Ta2MoGa [P4/mmm, No. 123]
functional: PBEsol
bulk modulus: 210 GPa

Nb2O5 [Ama2, No. 40]
functional: PBEsol
highest zone-centre vibration of the computed cell: 1002 cm⁻¹

CrNi4 [I4/m, No. 87]
functional: LDA
density of states within about 0.2 eV of the Fermi level: 1.205 states/eV per atom

ordered Mg0.5Cd0.5Te [Pmn2_1, No. 31]
functional: SevenNet-l3i5 (machine-learned potential)
volume: 35.5 Å³ per atom

ordered AlAs0.5Sb0.5 [Pmn2_1, No. 31]
functional: SCAN
hole mass (harmonic mean over directions): 0.331 m_e

NbMoN [P4/nmm, No. 129]
functional: BLYP
density of states within about 0.2 eV of the Fermi level: 0.340 states/eV per atom

NbO [R-3m, No. 166], fixed VO cell
functional: vdW-DF2
calculated band gap: 0.00 eV
measured: unstrained NbO (NaCl type, Pm-3m): band gap = 0 eV (a metal, no gap)

1T-VSe2, -1.6% biaxial strain parallel to (0001)
functional: rVV10
net magnetic moment: 0.21 μB per atom

Ta4Au [Fmmm, No. 69], -3% biaxial strain parallel to (010)
functional: PET-OMAD-S (machine-learned potential)
remark: without LO-TO splitting
highest zone-center phonon frequency: 177 cm⁻¹

Na3TaSe2Po2 [Fmm2, No. 42]
functional: PBEsol
formation energy: -0.63 eV per atom

TaWS2Te2 [P3m1]
functional: r²SCAN+rVV10
density of states within about 0.2 eV of the Fermi level: 0.535 states/eV per atom

RuIr3 [Pmmm]
functional: HSE06
density of states within about 0.2 eV of the Fermi level: 0.675 states/eV per atom
mean Fermi velocity: 6.667 10⁵ m/s

Co3Cu [P4/mmm]
functional: r²SCAN
density of states within about 0.2 eV of the Fermi level: 0.647 states/eV per atom
mean Fermi velocity: 3.989 10⁵ m/s
spin polarisation near the Fermi level: -59.32 %
largest spin moment on one atom: 1.918 μB

K2CaCd2Te4 [C2/m]
functional: r²SCAN
formation energy: -1.13 eV per atom

MgHgSi2P4 [I-4, No. 82]
functional: PET-OMAD-S (machine-learned potential)
shear modulus (Hill average): 34.50 GPa
Young's modulus (Hill average): 90.40 GPa
elastic constant C11: 116.6 GPa
elastic constant C12: 62.65 GPa
elastic constant C13: 65.13 GPa
elastic constant C33: 97.06 GPa

β-HfMo2O8, -2% biaxial strain parallel to (001)
functional: HSE06
calculated smallest direct gap: 4.544 eV
energy relative to the unstrained cell: 6.758 meV/atom
mean in-plane stress, positive in tension: -4.420 GPa